Calculated properties

Fe2Co7Pt3 (Cm), on the lattice of Fe2Co7Ni3 by HSE12s => mean density of states in a window of roughly ±0.4 eV centred on EF 0.285 states/eV per atom, spin polarisation near the Fermi level -30.98 %, max. atomic spin moment ms 3.407 Bohr magnetons
cubic RhCaAs (P213, #198), 6 GPa by PBEsol => mean density of states in a window of roughly ±0.4 eV centred on EF 0.335 states/eV per atom
monoclinic Au2Sr4O (P21/m, #11), lattice parameters set to Ba4Au2O values by vdW-DF-C09 => mean density of states in a window of roughly ±0.4 eV centred on EF 0.457 states/eV per atom
rhombohedral MoNbSe4 (R3m, #160), 2 GPa by GFN1-xTB (tight binding) => mean density of states in a window of roughly ±0.4 eV centred on EF 0.524 states/eV per atom
monoclinic W3TaSSe7 (Cm, #8) by r2SCAN+D3(BJ) => mean density of states in a window of roughly ±0.4 eV centred on EF 0.244 states/eV per atom
orthorhombic arsenic monosulfide (Cmc21, #36), 4.5 GPa by r2SCAN+D3(BJ) => mean density of states in a window of roughly ±0.4 eV centred on EF 0.324 states/eV per atom
trigonal GaNiCo8Nb2 (P3m1, #156) by TM => mean density of states in a window of roughly ±0.4 eV centred on EF 1.230 states/eV per atom, spin polarisation near the Fermi level -29.02 %, max. atomic spin moment ms 1.571 Bohr magnetons
orthorhombic ordered Zr3Co2Si1.5Ge1.5 (Amm2, #38) by LDA => mean density of states in a window of roughly ±0.4 eV centred on EF 0.800 states/eV per atom
Y2Co6Al3B (P-6m2), on the lattice of Y2Ir6Al3B by LDA => mean density of states in a window of roughly ±0.4 eV centred on EF 1.267 states/eV per atom, max. atomic spin moment ms 0.000 Bohr magnetons
tetragonal AlAg5Mn (P4/mmm, #123) by AM05 => mean density of states in a window of roughly ±0.4 eV centred on EF 0.446 states/eV per atom, max. atomic spin moment ms 4.045 Bohr magnetons
trigonal Al2Pt6Ni3Ir (P3m1, #156) by LDA => mean density of states in a window of roughly ±0.4 eV centred on EF 1.198 states/eV per atom
monoclinic Mn2RhIr5Zr8 (Cm, #8) by HISS => mean density of states in a window of roughly ±0.4 eV centred on EF 0.504 states/eV per atom, spin polarisation near the Fermi level -3.68 %, max. atomic spin moment ms 4.084 Bohr magnetons